According to r2SCAN+rVV10//rev-vdW-DF2, the reaction CH3CC* → CH2CC* + H* on Mo(111) (remark: the same calculation in rev-vdW-DF2 missed its lab check) has an activation barrier from the adsorbed reactant of 0.43 eV.

According to r2SCAN+rVV10//rev-vdW-DF2, H2_ads → 2 H_ads on Ru(0001) (C2H5 precoverage = 3.9 nm⁻²) (1.02 nm² of surface per periodic cell) (remark: the same calculation in rev-vdW-DF2 missed its lab check on clean surfaces' barriers; an adsorbed state may be short-lived) has an activation barrier from the adsorbed reactant of 0.21 eV.